Compound & Space group & Functional & Remark & Formation energy [eV per atom] \\
\hline
MgZn$_2$Ga$_2$O$_6$ & #160 & r²SCAN & - & -2.0 \\
Mg$_2$PbSnS$_4$ & #10 & rSCAN & doubtful: it includes the strain energy of another functional's geometry & -1.0 \\